Computed values

## Ir$_{2}$Ti$_{2}$Mg, film with its surfaces parallel to the (101) planes, thickness: approx. 11 Å, indexing: ordered cell
optB88-vdW results
mean density of states in a window of roughly ±0.2 eV centred on E$_{F}$: 0.752 states/eV per atom

## RhIr$_{2}$Cr [I$\bar{4}$m2], (100) slab, 7.5 Å thin film
r2SCAN+rVV10 results
work function Φ: 5.1 eV

## SnHfS$_{2}$Te$_{2}$ [P$\bar{3}$m1], neutral Te monovacancy, relative to the pure elements, supercell of 24 atoms
optB88-vdW results
E$_{f}$: 3.1 eV

## Ba$_{4}$N$_{2}$FBr [R$\bar{3}$m], As on the N site, 1 out of 8
r2SCAN results
lattice parameter along the a axis: 4.149 Å
c: 43.54 Å
mean distance between the dopant and its 6 nearest neighbours: 3.048 Å
change in average atomic volume: 4.007 %

## Ga$_{2}$InSb$_{3}$ [Cmc2$_{1}$], (010) slab, 11.4 Å thin film
LDA results
calculated band-gap energy: 0.2 eV

## BiAlO3 [Pcca], (001) surface, 9.8 Å film
r2SCAN+D4 results
surface energy per unit area: 1.8 J/m²

## β-yttrium disilicate, Re on the Si site, 1 out of 6
HISS results
calculated energy separation between the highest filled and lowest empty states: 3.124 eV
M$_{tot}$ per cell: 1 Bohr magnetons
largest atomic spin magnetic moment: 0.530 Bohr magnetons

## CuAsSe [Pnma], Ge substituting for As, 1 in 8
optPBE-vdW results
ΔE$_{sub}$: -0.3 eV

## Ge$_{13}$Si [R3], P on the Ge site (site 1 of 5), P doping level: 3.85%
HSE06 results
calculated max. energy gap near E$_{F}$: 0.625 eV
calculated energy separation between the highest filled and lowest empty states: 0.000 eV

## InIr$_{2}$Ti [P4/mmm], (110) slab, 4.2 Å thin film
PBEsol+DMFT results
long-time d-shell moment in the paramagnet (maximum over sites): 0.082 Bohr magnetons
max. instantaneous d moment: 1.519 Bohr magnetons
quasiparticle mass enhancement 1/Z: 1.023

## Zn2AlTe4 [P-42m], Pb substituting for Al, 1 in 4
r2SCAN+SOC results
mean density of states in a window of roughly ±0.4 eV centred on E$_{F}$: 0.459 states/eV per atom

## AgW [Cmme], (001) slab, 9.3 Å thin film
r2SCAN results
⟨d$_{NN}$⟩: 2.697 Å
film thickness measured between the outermost atomic centers: 6.939 Å
shortest interatomic distance: 2.658 Å